[DFT-PBEsol] CdGeSe3, two-dimensional crystal (remark: doubtful): E_vac − EF = 6.08 eV
[DFT-PBEsol] Ga3Al3As5Sb [P3m1], +2% biaxial strain in the (0001) plane: a-axis lattice constant = 4.145 Å, c = 19.70 Å, mass per unit volume = 4.454 g cm⁻³, ⟨dNN⟩ = 2.474 Å, shortest bond length from Al to its first coordination sphere = 2.461 Å, longest Al–X distance (X = first-shell neighbor) = 2.511 Å